Computed values

hexagonal Nb₄CrS₈ [P6₃/mmc], (0001) surface plane, terminated by 4 S over 4 Nb; r²SCAN; work function 6.12 eV
baddeleyite-type HfO₂, La-Si pair (La_Hf–Si_Hf); r²SCAN; binding energy (positive if they attract) (La_Hf(0) + Si_Hf(0) → La_Hf–Si_Hf(0)) 1.35 eV; binding energy (positive if they attract) (La_Hf(-1) + Si_Hf(0) → La_Hf–Si_Hf(-1)) 0.84 eV
orthorhombic InPd₂ [Pnma], (210) surface plane, terminated by PdIn over Pd; r²SCAN; outer atoms move out from slab middle (In) 0.06 Å; outer atoms move out from slab middle (Pd) -0.15 Å
orthorhombic SrBa₂O₃ [Immm], vacant Sr site (Va_Sr), in the growth that favours it most; r2SCAN with HSE06 band edges (remark: further charges may be stable); formation energy with Fermi level in mid gap 0.49 eV
C26H28CdN4O8 [P-1], (10-1) surface, ending in H (out of HO) over H (out of CH3), C, CH, C (out of CH), H (out of CH), C, CH2 (out of CH3), O, H, CH, O (out of HO) and CH4N, from the bulk band edges; HSE06; ionization energy 5.89 eV
hexagonal CsPbCO₃F [P6̄m2], (0001) surface plane, terminated by PbCO₃ over CsF, from the bulk band edges; HSE06; electron affinity 1.95 eV
orthorhombic AlGaInSb₃ [Imm2], (001) surface plane, terminated by half a layer of In over Sb and Al and, on the other side, terminated by half a layer of In over Sb and Ga; r2SCAN+rVV10; mean surface energy 0.79 J/m²; empty surface states below conduction bottom 0.33 eV; mean tensile surface stress averaged over directions 0.5 N/m
monoclinic MnLa₄Se₇ [Cm], (010) surface plane, terminated by MnLa4Se7 over MnLa4Se7, from the bulk band edges; r2SCAN+rVV10; ionization energy 5.30 eV
zinc-blende CdS, interstitial Ta atom (Taᵢ); HSE06 (remark: further charges may be stable); zero phonon line (hole capture at charge +3) 1.07 eV; relaxation energy (hole capture at charge +3) 0.70 eV; mean phonon energy (hole capture at charge +3) 32 meV; lower bound on the Huang Rhys factor (hole capture at charge +3) 22.1; classical barrier to nonradiative capture (hole capture at charge +3) 0.05 eV
monoclinic RuAsSe [P2₁], vacant As site (Va_As), site 2a at 0.35 0.63 0.38; r2SCAN with HSE06 band edges (remark: further charges may be stable); transition level above valence band (0/-1) 0.91 eV; transition level below conduction band (0/-1) 0.78 eV
Rb3Ac2BiS6 [C2/m], Pb on Bi's site; r2SCAN+rVV10 with HSE06 band edges; unpaired electrons (charge +1) 0.00; unpaired electrons (charge 0) 1; unpaired electrons (charge -1) 0.00
tetragonal In₂SbP [P4̄m2], (001) surface plane, terminated by Sb over In; r2SCAN+rVV10; work function 5.42 eV
monoclinic Y₃LaO₆ [C2], interstitial La (Laᵢ), in the growth that favours it most; r2SCAN with HSE06 band edges; formation energy with Fermi level at valence band top (charge -3) 20.55 eV
ZnTe, Ni dopant on a Zn site (Ni_Zn), in the growth that favours it most; r2SCAN+rVV10 with HSE06 band edges; formation energy with Fermi level at valence band top (charge +2) 1.56 eV; formation energy with Fermi level at valence band top (charge +1) 0.82 eV; formation energy with Fermi level at valence band top (charge 0) 0.68 eV; formation energy with Fermi level at valence band top (charge -1) 1.80 eV; formation energy with Fermi level at valence band top (charge -2) 3.92 eV
Ba3SrO4 [Cmmm], (201) surface, ending in Ba3SrO4 over Ba3SrO4; r²SCAN; outer atoms move out from slab middle (Ba) 0.03 Å; outer atoms move out from slab middle (Sr) -0.19 Å
GSO (Gd₂SiO₅), (010) surface plane, terminated by O over GdO; r²SCAN; filled surface states above valence top 0.45 eV; empty surface states below conduction bottom 0.14 eV; tensile surface stress averaged over directions 0.8 N/m
CuGePS [R3m], P on S's site; r2SCAN with HSE06 band edges; transition level above valence band (0/-1) 0.13 eV; transition level below conduction band (0/-1) 0.51 eV
monoclinic VBiPbO₅ [C2/m], (001) surface plane, terminated by O over V, from the bulk band edges; HSE06; electron affinity 4.41 eV
Si, Al-Se pair (Al_Si–Se_Si); HSE06; net spin moment (charge +1) 0 μB; net spin moment (charge 0) 1 μB
orthorhombic Ca₃SiO [Imma], F dopant on an O site (F_O), in the growth that favours it most; r2SCAN with HSE06 band edges; formation energy with Fermi level at valence band top (charge +1) 0.25 eV; formation energy with Fermi level at valence band top (charge 0) 0.84 eV
monoclinic Ca₅BaTe₆ [C2/m], interstitial Te (Teᵢ); r2SCAN+rVV10 with HSE06 band edges; emission width at 300 K (electron capture at charge +1) 0.29 eV
GaAs, Cu-N pair (Cu_Ga–N_As); r²SCAN; transition level above valence band (-1/-2) 0.39 eV
antiperovskite Mn₄N [Pm3̄m], dilute Al solute; r²SCAN (remark: it replaces Mn); heat of solution at saturation 1.31 eV; change of volume -1.7 Å³ per solute atom; solute moment -0.3 μB
rhombohedral NdNaSe₂ [R3̄m], (0001) surface plane, terminated by half a layer of Na over Se; r2SCAN+rVV10 (remark: 4f levels left out); tensile surface stress averaged over directions -0.4 N/m